Calculated properties

- MgGeAs$_2$(110) [I$\bar{4}$2d] with a TaSe$_3$(10$\bar{2}$) [P2$_1$/m] overlayer, coincidence cell 2: r2SCAN+rVV10 with HSE06 band edges (remark: this method failed a lab check: a barrier's change between two metals on one substrate) E$_c$ − E$_F$ at the interface 1.15 eV, E$_F$ − E$_v$ at the interface 0.368 eV
- GaN(110) [F$\bar{4}$3m]/ScPdSb(110) [F$\bar{4}$3m] interface: r2SCAN+rVV10 with HSE06 band edges VBO (GaN − ScPdSb) -2.18 eV, CBO (GaN − ScPdSb) 0.424 eV